[DFT-PBEsol] trigonal ScInAg2O4 (P-3m1, #164): incompressibility = 131 GPa
[DFT-PBE] orthorhombic Ga7Cr2La3 (Cmmm, #65): lattice parameter a = 4.352 Å, lattice constant b = 27.77 Å, cell length c = 4.388 Å